First-principles data

Ni₂B (space group P6₃/mmc) by SevenNet-0 (machine-learned potential) => enthalpy of formation -0.15 eV per atom; vs expt.: Ni2B (tetragonal, I4/mcm): formation enthalpy = -63.8 kJ/mol (298 K)
HgCdSTe (space group R3m) by PBEsol => enthalpy of formation -0.29 eV per atom
Ba2Zn4Si3Ge (space group Amm2) by PBEsol => enthalpy of formation -0.37 eV per atom
VPd2Pt2 (space group P4/m), 1 + 1 superlattice by PET-OMat-S (machine-learned potential) => enthalpy of formation -0.32 eV per atom